Calculated properties

Task: estimate the SCAN+rVV10 result for tetragonal Na3Hg2In3Te8 in #81.
Answer: average electron effective mass 0.11 m_e